First-principles data

r²SCAN run on SnCd3Se4 (I4/mmm) finished: density of states within about 0.2 eV of the Fermi level = 0.130 states/eV per atom
HSE06 run on Na3InCl6 (R3), at 3 GPa finished: lattice constant a = 6.704 Å, lattice constant c = 17.76 Å, density = 2.858 g/cm³, mean distance to the nearest neighbour = 2.552 Å, shortest distance from In to its first shell of neighbours = 2.492 Å, longest distance from In to its first shell of neighbours = 2.523 Å
rev-vdW-DF2 run on ZrS2 (R-3m) finished: shear modulus (Hill average) = 18.00 GPa, Young's modulus (Hill average) = 46.29 GPa, elastic constant C11 = 131.4 GPa, elastic constant C12 = 27.18 GPa, elastic constant C13 = 10.48 GPa
r²SCAN run on CrVO₄ (chromium orthovanadate) (Cmmm) finished: formation energy = -2.45 eV/atom